With AM05, we obtain for hexagonal nickel nitride in P6322 an atomic volume of 9.4 Å3/atom.
Calculations on orthorhombic MgInAlO4 in Imma (uniaxial strain ε = +2% along [001]) with SevenNet-0+D3(BJ) (machine-learned potential) yield an atomic volume of 11.4 Å3/atom.
Calculations on PdGe in P63/mmc with LDA yield a wavenumber of the lowest-lying optical phonon at the Brillouin zone centre (negative if imaginary) of 94.85 cm⁻¹.
With MACE-MPA-0 (machine-learned potential), we obtain for orthorhombic ZrPtSi in Pnma a wavenumber of the lowest-lying optical phonon at the Brillouin zone centre (negative if imaginary) of 81.65 cm⁻¹.